Calculated properties

| Compound | Space group | Case | Functional | Remark | Result |
|---|---|---|---|---|---|
| C at the Σ5 (210)[001] symmetric tilt grain boundary in bcc W | - | 1.11 solute atoms per nm² | r2SCAN | this method missed its lab check | segregation energy at the most stable site, relative to the most stable site in bulk W (negative = bound) -2.87 eV |
| NiCl2/SiH3CH3 thermal ALD of NiSi (NiCl2 dosed first) on Ni/Si-terminated NiSi(111) | - | doses: 10 Pa for 2 s then 100 Pa for 10 s, with 5 s purges | a mean-field microkinetic model on rev-vdW-DF2 (worse than guessing on published processes) | this model missed its lab check; growth may be false or begin too cold, as the functionals may put it too far downhill; growth from the precursor alone may be false; saturation is unsure, as dense layers rebuild the surface; self-limited growth, off the film's composition, with solid C favoured; growth may be false, as a reactant would probably just condense | net per-cycle Si growth at 200 °C 0.00 atoms/nm² |
| reaction Si3H8* → SiH3SiH2* + SiH3* on Ni-terminated δ-Ni2Si(100) (axes b < a < c) precovered with 2.9 CH2CHCH2 per nm² | - | supercell area of 1.05 nm² | RPBE//rev-vdW-DF2 | the layer rearranges into a higher form than its reference, and a lower one may exist | transition-state energy relative to the gas-phase reactant 0.42 eV |
| B4 zinc oxide | - | Li_Zn–Li_i center, charge 0, Cs symmetry, local vibrational mode: the 2nd highest of 8, shared by the defect's Li and Li | r2SCAN | its lab check passed, but had no case like this; the structure may be metastable in r2SCAN | harmonic frequency 653 cm-1; harmonic frequency with both of the defect's Li atoms as ⁶Li instead of ⁷Li 684 cm-1 |
| CuAu-I ordered InGaAs2 | - | Te_As–Zn_Ga center, In and Ga in alternate (001) planes (the real alloy is mostly random), charge 0, atom: Te with 1 Ga at 2.69 Å, 1 Zn at 2.74 Å and 2 In at 2.82 to 2.83 Å, part of the defect | PBEsol ΔSCF on r²SCAN geometries | such values missed their lab check, which had only other elements; one k-point can split like atoms by about 0.3 eV | Te 3d core-level shift with respect to Te_As in the +1 charge state -0.36 eV |
| non-crystalline In–Ga–Zn oxide with [In]:[Ga]:[Zn] = 2:1:2 | - | O atom (bonded to 3 In and 1 Ga; 3.44 Å from the defect) at an O vacancy (charge 0; the missing O was bonded to 1 In, 1 Ga and 1 Zn; nearest metals Ga at 1.6 Å, In at 1.6 Å, Zn at 2.0 Å, In at 3.3 Å and Zn at 3.4 Å) | HSE06 on r²SCAN geometries | such values missed their lab check; a learned potential made the glass | C_Q(¹⁷O) 2.57 MHz |
| hexagonal lanthanum oxide | P-3m1 | point defect C_O, net spin moment: 0 μB for charge +4, 1 μB for charge +3, metastable defect configuration for charge +4 | r2SCAN | one charge is never the lowest (negative U); such barriers missed their lab check, and real ones can be far lower | Marcus barrier height for electron trapping at the defect with charge +4 0.25 eV |
| Mn on Mo's site beside an adatom of H in free-standing monolayer 2H-MoTe2 | - | - | r²SCAN+rVV10 with spin–orbit coupling | the same atoms are lower as another defect; such values missed their lab check | (−1/−2) charge transition level above the VBM 1.60 eV; (−1/−2) charge transition level below the CBM -0.56 eV; charge-state transition energy E(-1/-2) on the absolute vacuum scale -3.34 eV |